DFT results

r²SCAN predicts that cleavage fracture on a (111) plane decorated with Au_Ir substitutional defects in cubic Ir (iridium) in Fm-3m, #225 (3.91 Au per nm² or 1 per 4 primitive cells of the plane, neutral cell, cut between atomic planes 2.22 Å apart) has a rigid decohesion energy at an opening of 0.25 Å of 0.474 J m⁻², a rigid decohesion energy at an opening of 0.45 Å of 1.163 J m⁻², a rigid decohesion energy at an opening of 0.65 Å of 1.855 J m⁻², a rigid decohesion energy at an opening of 0.9 Å of 2.585 J m⁻², a rigid decohesion energy at an opening of 1.4 Å of 3.524 J m⁻² and a rigid decohesion energy at an opening of 2.2 Å of 4.133 J m⁻².
r²SCAN gives cleavage fracture on a (111) plane decorated with Bi_Rh substitutional defects in cubic Rh (metallic rhodium) in Fm-3m, #225 (4.0 Bi per nm² or 1 per 4 primitive cells of the plane, neutral cell, cut between atomic planes 2.19 Å apart) a rigid decohesion energy at an opening of 0.25 Å of 0.332 J m⁻², a rigid decohesion energy at an opening of 0.45 Å of 0.822 J m⁻², a rigid decohesion energy at an opening of 0.65 Å of 1.323 J m⁻², a rigid decohesion energy at an opening of 0.9 Å of 1.875 J m⁻², a rigid decohesion energy at an opening of 1.4 Å of 2.639 J m⁻² and a rigid decohesion energy at an opening of 2.2 Å of 3.188 J m⁻².
r²SCAN predicts that cleavage fracture on a (0001) plane decorated with Cu_Ru substitutional defects in hexagonal Ru (ruthenium metal) in P63/mmc, #194 (15.79 Cu per nm² or 1 per primitive cell of the plane, neutral cell, cut between atomic planes 2.13 Å apart) has a rigid decohesion energy at an opening of 0.25 Å of 0.304 J m⁻², a rigid decohesion energy at an opening of 0.45 Å of 0.785 J m⁻², a rigid decohesion energy at an opening of 0.53 Å of 0.994 J m⁻², a rigid decohesion energy at an opening of 0.65 Å of 1.307 J m⁻², a rigid decohesion energy at an opening of 0.9 Å of 1.908 J m⁻² and a rigid decohesion energy at an opening of 1.4 Å of 2.790 J m⁻².